Simulation summary

Formula & Case & Method & Remark & Harmonic wavenumber [cm-1] \\
\hline
α-cristobalite SiO2(101) with 4.9 single silanols per nm² & gain peak (mostly the symmetric C-H stretch of CH3 bonded to N; the higher in wavenumber of 2 such) in the infrared difference spectrum (after less before, reacting groups only, field normal to the surface, 20 cm-1 line width) of the step O-H* + SiMe2(NMe2)2 → O-SiMe(NMe2)2* + CH4, 1.6 nm² cell & r²SCAN+rVV10 & such values missed their lab check in r2SCAN+rVV10; the product may have lower forms & 2974 \\